Computed values

| formula | system | theory | lowest Hirshfeld spin population (Nα − Nβ) of one dimethylamido ligand | maximum integrated Hirshfeld spin density on one dimethylamino group |
|---|---|---|---|---|
| gaseous InCl(NMe2)2⁺ | doublet, cation of: chlorobis(dimethylamido)indium | ωB97X-D3(BJ) | 0.01 | 0.97 |
| gaseous Hf(NH2)2(NMe2)2⁺ | doublet, cation of: diamidobis(dimethylamido)hafnium | ωB97X-D3(BJ) | 0.09 | 0.91 |